Calculated properties

non-crystalline Zr–Al–O (19.2 at.% Zr, 17 at.% Al and 63.8 at.% O) by r2SCAN+rVV10 (remark: a learned potential made the glass; this method failed its lab check; its conductivities tend to be low) => Allen–Feldman thermal conductivity κAF at 300 K 1.11 W m⁻¹ K⁻¹, 300 K thermal diffusivity 0.440 mm²/s
non-crystalline AsTeSe (atomic ratio As:Te:Se = 5:28:67) by r2SCAN+rVV10 (remark: a learned potential made the glass; this method failed its lab check; its conductivities tend to be low) => Allen–Feldman thermal conductivity κAF at 300 K 0.135 W m⁻¹ K⁻¹, 300 K thermal diffusivity 0.108 mm²/s
non-crystalline SiN:H (36.4 at.% Si, 37.7 at.% N and 26 at.% H, 2.3 g/cm3) by r2SCAN+rVV10 (remark: a learned potential made the glass; this method failed its lab check; its conductivities tend to be low) => Allen–Feldman thermal conductivity κAF at 300 K 0.840 W m⁻¹ K⁻¹, 300 K thermal diffusivity 0.463 mm²/s
amorphous Y49Hf28Ta23 oxide by r2SCAN+rVV10 (remark: a learned potential made the glass; this method failed its lab check; its conductivities tend to be low) => Allen–Feldman thermal conductivity κAF at 300 K 0.812 W m⁻¹ K⁻¹, 300 K thermal diffusivity 0.336 mm²/s